Simulation summary

r²SCAN predicts that interstitial Cl in rhombohedral LaAlO3 [R-3c] (remark: the guest may have taken a host atom's site) has a distance from the Cl atom to its nearest neighbour, Al (charge +1) of 2.21 Å and a distance from the Cl atom to its nearest neighbour, Al (charge -1) of 2.21 Å.